* WMo2O6 (P42/mnm), (001) surface, 16.2 Å film: TASK mean density of states in a window of roughly ±0.2 eV centred on E_F 0.168 states/eV per atom
* MnPd2Ga (I4/mmm): HSE06 mean density of states in a window of roughly ±0.2 eV centred on E_F 0.309 states/eV per atom, spin polarisation in the vicinity of the Fermi level -0.36 %, max. atomic spin moment m_s 4.373 μB
* Ca4BiTe2Br (I4/mmm), (100) surface, slab thickness = 6.3 Å: HISS+SOC (remark: doubtful: it includes the strain energy of another functional's geometry) specific surface energy 0.31 J/m2
* MnCo2InN (P2/m), Sn_In defect, 1-in-6 replacement: r2SCAN (remark: not the ground state) unit-cell parameter a 3.886 angstrom, cell parameter along the b axis 3.886 angstrom, lattice parameter c 3.903 angstrom, average bond length at the dopant site (12 nearest neighbors) 2.739 angstrom, relative variation of the volume per atom -0.035 %
* HfNbNiGe2 (C2/m), Ti substituting for Hf, 1 in 6: r2SCAN unit-cell parameter a 9.627 angstrom, cell parameter along the b axis 3.886 angstrom, lattice parameter c 9.416 angstrom, average bond length at the dopant site (9 nearest neighbors) 2.775 angstrom, relative variation of the volume per atom -0.779 %
* Co4Pd (P-3m1), (10-10) surface, slab thickness = 8.8 Å: PBEsol work function 4.94 eV
* Mg2Cu3P (P6_3/mmc): PET-OMat-S (machine-learned potential) G_H 44.45 GPa, E_VRH 115.4 GPa, elastic stiffness constant C11 153.3 GPa, elastic stiffness constant C12 69.76 GPa, elastic stiffness constant C13 56.54 GPa, elastic stiffness constant C33 184.8 GPa
* K8Na4P2BiSb (Imm2): MACE-MPA-0 (machine-learned potential) formation energy per atom -0.33 eV atom⁻¹
* HfV3Bi2 (Cmcm): PET-OMat-S (machine-learned potential) cell volume per atom 20.7 Å^3/atom
* Mg4Co3IrSn4 (I-42m): PBEsol mean density of states in a window of roughly ±0.4 eV centred on E_F 0.598 states/eV per atom, spin polarisation in the vicinity of the Fermi level 4.08 %, G_H 25.66 GPa, E_VRH 69.60 GPa, maximum zone-centre vibrational frequency of the computational cell 282.2 cm^-1, max. atomic spin moment m_s 0.338 μB
* Ca4IrO6 (R-3c, rhombohedral), bismuth substitutional on iridium, 1-in-4 replacement: PBEsol total magnetic moment per cell 2 μB, max. atomic spin moment m_s 0.448 μB
* Tl2PbZrS4 (C2/c), Zr_Pb^{×} defect, vs. pure elements, 32 atoms/cell: PET-OMat-S (machine-learned potential) E_form -1.07 eV